## MnFe₃ (space group Cmmm, No. 65), (010) face, slab thickness = 3.9 Å
DFT-PBEsol results
remark: doubtful
electronic density of states near the Fermi level (within about 0.2 eV): 0.967 states/eV per atom
electron spin polarization in an energy window around EF: -19.56 %
max. atomic spin moment ms: 2.492 μ_B

## ScAu₂ (space group I4/mmm, No. 139), (100) face, slab thickness = 8.8 Å
DFT-PBEsol results
electronic density of states near the Fermi level (within about 0.2 eV): 0.541 states/eV per atom

## Li₂RhPtGa₄ (space group R3̄m, No. 166), (101̄0) face, slab thickness = 6.3 Å
DFT-PBE results
electronic density of states near the Fermi level (within about 0.2 eV): 0.457 states/eV per atom

## MnCoAs (space group P4/nmm, No. 129)
DFT-PBEsol results
remark: doubtful
electronic density of states near the Fermi level (within about 0.2 eV): 0.342 states/eV per atom
electron spin polarization in an energy window around EF: -22.93 %

## Ru3Ga (space group I4/mmm), (100) surface, 3.7 Å film
DFT-r2SCAN results
electronic density of states near the Fermi level (within about 0.2 eV): 0.768 states/eV per atom

## Hf2TiC2O (space group I4/mmm), (110) surface, 6.8 Å film
WC results
electronic density of states near the Fermi level (within about 0.2 eV): 0.308 states/eV per atom

## ZrVP (space group Pnma, No. 62), (001) face, slab thickness = 15.6 Å
DFT (LDA) results
electronic density of states near the Fermi level (within about 0.2 eV): 0.671 states/eV per atom

## Ti₆CN₅ (space group C2/m, No. 12), (010) face, slab thickness = 13.6 Å
optB88-vdW results
electronic density of states near the Fermi level (within about 0.2 eV): 0.400 states/eV per atom

## orthorhombic Ag₃Sn, (100) face, slab thickness = 9.6 Å
DFT-PBEsol results
electronic density of states near the Fermi level (within about 0.2 eV): 0.270 states/eV per atom

## TiIrO4 (space group Cmmm)
DFT-PBE results
electronic density of states near the Fermi level (within about 0.2 eV): 0.393 states/eV per atom
VRH shear modulus G: 98.22 GPa
Hill-averaged Young's modulus: 259.0 GPa

## Ir (iridium), (001)-cut slab, thickness of about 10 Å, with substitution of the outermost Ir by Ru
DFT-PBEsol results
electronic density of states near the Fermi level (within about 0.2 eV): 1.169 states/eV per atom

## Hf₄C₃N (space group R3̄m, No. 166)
DFT-PBEsol results
electronic density of states near the Fermi level (within about 0.2 eV): 0.150 states/eV per atom

## CuSc (space group Cmcm, No. 63), (010) face, slab thickness = 9.9 Å
DFT-PBEsol results
electronic density of states near the Fermi level (within about 0.2 eV): 0.916 states/eV per atom

## BeOs₂Si, (110)-cut slab, about 8 Å thick, orientation given in the ordered crystal's axes, with vanadium in place of the outermost beryllium
DFT-PBE results
electronic density of states near the Fermi level (within about 0.2 eV): 0.686 states/eV per atom

## Ti2Ga (space group P63/mmc), (10-10) surface, 15.5 Å film
DFT-PBEsol results
electronic density of states near the Fermi level (within about 0.2 eV): 1.412 states/eV per atom

## MnP-type palladium monosilicide, (100) face, slab thickness = 11.1 Å
DFT-PBEsol results
electronic density of states near the Fermi level (within about 0.2 eV): 0.367 states/eV per atom